One H2O molecule in amorphous La2Si2O7 (at one cell's bottleneck, in a ring of 2 La, 4 Si and 6 O atoms, centred 1.7 Å from the nearest atom of the undisturbed glass, closest contact H to O 1.52 Å) was studied in r²SCAN on r²SCAN+rVV10 geometries (remark: not checked against measurements; a learned potential made the glass; for the intact gas, which may also react with the glass; a lower path may be missing; the energy may include a settling of the glass; a lower site may be missing), where its migration barrier from the lowest-energy site to the highest saddle point on the most favorable path through the glass equals 1.84 eV.

Within HSEsol, Si on Hf's site next to Si on Hf's site in HfSiO4 in I41/amd (in its lowest form at each charge) (remark: not checked against measurements) is found to have a (0/-2) thermodynamic transition level above the valence band edge of 4.30 eV, a dε(0/-2)/dP, referenced to the VBM of 70 meV/GPa and a pressure derivative of the (0/-2) level depth below the conduction-band minimum of -48 meV/GPa.

the reaction Ni(dmap)2* → Ni(dmap)* + dmap* on Al/Ni-terminated NiAl(110) precovered with 1.8 dmap per nm² (1.64 nm² cell, dmap: 1-dimethylamino-2-propoxide) was studied in rev-vdW-DF2 (remark: this method missed its lab check on clean surfaces' barriers; the layer rearranges into a higher form than its reference, and a lower one may exist; the search may have missed a lower arrangement of the layer; any barrier to entering the layer is left out; DFT didn't follow the whole path), where its apparent activation barrier, referenced to the gas-phase reactant equals 0.26 eV.

Within DD-r²SCAN, the W_Hf–H_i pair in monoclinic hafnium(IV) oxide (overall spin moment 2 μB when the defect charge is +1, 1 μB when it is 0, metastable arrangement when it is +1) (remark: one vibration describes it poorly; the host also self-traps holes; such values missed their lab check) is found to have an emission FWHM at 0 K for hole capture in charge state 0 of 0.52 eV.

Within RPBE on r²SCAN geometries, Ga diffusing by the vacancy mechanism in aluminium in No. 225 (Al-site substitutional–vacancy pair, vacancy also on the Al site) (remark: the same calculation in r2SCAN missed its lab check on differences between solutes) is found to have an activation energy for diffusion including vacancy formation, thermal equilibrium vacancies of 1.08 eV and an activation energy for diffusion with a frozen-in vacancy concentration of 0.54 eV.

A Pt_Si center in 4H-carborundum (4H polytype, charge -2, spin 1, on the hexagonal site of Si, about C3v symmetry, nucleus: Si with 4 C at 1.80 to 1.90 Å, 3.1 Å from the atom with the most spin, mean of 3 alike) was studied in HSE (remark: the ground state is unsure; the isotropic part lacks core polarization), where its smallest-magnitude principal value of the ²⁹Si hyperfine tensor equals -10.8 MHz, its intermediate-magnitude principal value of the ²⁹Si hyperfine tensor equals -10.9 MHz and its largest-magnitude principal value of the ²⁹Si hyperfine tensor equals -12.9 MHz.

Within transition-state theory with Eckart tunneling on ωB97M-V//ωB97X-D3(BJ), the gas-phase oxidative addition NbCp(CO)3 + SiH2Cl2 → Nb(SiH2Cl)CpCl(CO)3 (remark: this method missed its lab check on rates; part of the path wasn't followed, so the barrier may be higher; overstated, as the saddle lies below the reactants; may be far slower at low pressure) is found to have a log10 per-collision reaction probability (HPL, 100 °C) of -4.4, a log10 per-collision reaction probability (HPL, 200 °C) of -4.9, a log10 per-collision reaction probability (HPL, 300 °C) of -5.1 and a log10 per-collision reaction probability (HPL, 400 °C) of -5.3.

The In_Si–C_i pair in diamond cubic elemental silicon in No. 227 (net magnetization 1 μB (q = 0), 0 μB (q = -1)) was studied in HSE (remark: such energies were too low in their lab check), where its photon energy of vertical emission on electron capture at charge 0, if radiative equals 0.38 eV, its E_abs for electron photoemission to the conduction band from q = -1 (vertical) equals 0.58 eV, its vertical PL energy, valence band hole captured by the defect at q = -1 equals 0.56 eV and its vertical optical ionization energy, hole to the valence band, initial charge state 0 equals 0.76 eV.